{"formula": "amorphous SiO2 with a surface Si-CH3 density of 4.1 nm⁻²", "case": "etch step (*O)3Si(CH3) + HF(g) + HF(g) → (*O)3SiF + CH4(g) + HF(g) (HF replacing CH3, with a second HF as the proton's relay), at the Si that starts bonded to O at 1.62, O at 1.64, O at 1.67 and C at 1.85 Å, whose 1.85 Å bond breaks, 1.45 nm² cell", "xc": "HSE06-D3(BJ)//r2SCAN+rVV10", "remark": "may include the release of crowding strain; one patch of a glass that a learned potential made; one site of one small amorphous model", "computed thin-slab band gap including surface states after the reaction step and removal of any gaseous product [eV]": 7.06, "highest occupied energy level of the slab relative to vacuum after the reaction step and removal of any gaseous product [eV]": -8.23, "position of the slab's lowest empty electronic level after the step and loss of any gaseous product (vacuum level set to zero) [eV]": -1.17}
{"formula": "In-Ga-Zn oxide (amorphous, 3:1:1 metal atomic ratio)", "case": "In atom (bonded to 5 O at 2.05 to 2.20 Å), defect-free, quenched sample 2", "xc": "HSE06 on r2SCAN geometries", "remark": "such values missed their lab check, which had only other elements; a learned potential made the glass", "indium-115 quadrupolar coupling C_Q [MHz]": -168}
{"formula": "calcium–palladium neutral-atom pair in isolation", "case": "lowest electronic state found, head-on collision, by centre-of-mass energy", "xc": "scalar-relativistic PBE0", "remark": "not checked against measurements", "distance of closest approach at 1 eV [Å]": 1.753, "distance of closest approach at 3 eV [Å]": 1.661, "distance of closest approach at 10 eV [Å]": 1.489, "distance of closest approach at 30 eV [Å]": 1.283, "distance of closest approach at 100 eV [Å]": 1.028, "distance of closest approach at 300 eV [Å]": 0.806}
{"formula": "Y-Rh-Sn compound YRhSn", "sg": "P-62m, No. 189", "case": "r2SCAN structure", "xc": "LAK + Boltzmann transport with a constant mean free path", "remark": "not checked against measurements", "transverse ordinary magnetoresistance Δρ/ρ_0 (three-axis mean, B × mean free path = 100 T·nm) [%]": 1.2, "transverse ordinary magnetoresistance Δρ/ρ_0 (three-axis mean, B × mean free path = 1000 T·nm) [%]": 33, "relative resistivity change from orbital motion in a longitudinal magnetic field, averaged over three axes at Bℓ = 100 T nm [%]": 0.49, "relative resistivity change from orbital motion in a longitudinal magnetic field, averaged over three axes at Bℓ = 1000 T nm [%]": 11}
{"formula": "β-Si3N4", "sg": "P63/m", "case": "interstitial H next to interstitial H, charge -1, spin 1/2, about Cs symmetry", "xc": "DD-PBE0 on HSE06 geometries", "remark": "this charge is never the stable one", "summed spin population Σρ(H) [electrons]": 0.00, "summed spin population Σρ(N) [electrons]": 0.36, "summed spin population Σρ(Si) [electrons]": 0.64}
{"formula": "bare Ir(111)", "case": "surface Ir atom (bonded to 9 Ir, and to Co of the adsorbate; level with the adsorbate-free surface's top heavy atom) beside the adsorbed product of the step CoCp(CO)2 → Co(C5H5)(CO)* + CO*, coverage 0.98 per nm²", "xc": "r2SCAN+rVV10", "remark": "the product may have lower forms", "lower end of the Ir–Ir bond-length range [Å]": 2.67, "longest Ir-Ir bond distance [Å]": 2.76, "Ir(surface)-Co(adsorbate) bond distance [Å]": 2.46}
{"formula": "first intermediate in the aqueous cleavage of the Si-O bond of Si(OSiH3)2(OH)-OSiH3 (a cluster model of SiO2) by water", "case": "3 further explicit waters, in pure water, associative path; at this point: adduct", "xc": "ωB97M-V/SMD//B3LYP-D4", "Si-O Wiberg bond order (bond to the leaving group)": 0.68, "IAO atomic charge at the Si centre [e]": 1.87, "q_IAO(leaving O) [e]": -1.02}
{"formula": "gaseous Si(CH2SiMe3)(OMe)3", "case": "name: trimethoxy(trimethylsilylmethyl)silane", "xc": "ωB97M-V//ωB97X-D3(BJ)", "remark": "not checked against measurements", "first vertical ionization energy [eV]": 9.81, "adiabatic IP (cation fragments into a weakly bound complex) [eV]": 8.26}
{"formula": "hydrogen interstitial defect in a-Ga-Zn-O, Ga/Zn = 5/1", "case": "174-atom sample no. 3", "xc": "r2SCAN + transition-state theory", "remark": "a learned potential made the glass; the activation energy is too high, to judge by measurements", "log₁₀(D / cm² s⁻¹) at 100 °C for E_F = E_CBM, including trapping at q = -1": -18.7, "log₁₀(D / cm² s⁻¹) at 200 °C for E_F = E_CBM, including trapping at q = -1": -15.0, "log₁₀(D / cm² s⁻¹) at 300 °C for E_F = E_CBM, including trapping at q = -1": -12.6, "log₁₀(D / cm² s⁻¹) at 400 °C for E_F = E_CBM, including trapping at q = -1": -10.9}
{"formula": "bare (0001)-oriented α-Al2O3 substrate", "case": "ordered monolayer of the thiol C11H25NS (R-SH → RS* + H*, R = 11-aminoundecyl, H* on a surface anion), 2.56 molecules per nm², 1 per cell", "xc": "rev-vdW-DF2", "remark": "not checked against measurements", "reaction energy per molecule relative to the uncoated surface and gas-phase molecules (negative = favorable) [eV]": -2.33, "areal reaction energy ΔE/A (uncoated surface and gas as reference, ΔE < 0 favorable) [eV/nm²]": -5.9}
{"formula": "AlN (aluminum nitride)", "sg": "P63mc, No. 186", "case": "wurtzite structure, in compression along [0001], other stresses relaxed", "xc": "r2SCAN meta-GGA", "transverse strain along [2-1-10] at 9% compressive strain [%]": 2.5, "transverse strain along [2-1-10] at 9.5% compressive strain [%]": 2.7, "transverse strain along [2-1-10] at 10% compressive strain [%]": 2.9}
{"formula": "tetragonal (P42/nmc) Hf0.5Zr0.5O2 with Sc on 6.25% of the cation sites and compensating vacancies on 1.56% of the O sites", "case": "clamped to the polar phase's (111) plane at -1% biaxial strain, in its own lowest orientation, one quasi-random Hf15Zr15Sc2O63 cell", "xc": "r2SCAN+rVV10", "theoretical density [g/cm³]": 8.064, "effective frequency of the polar lattice vibrations [1/cm]": 209}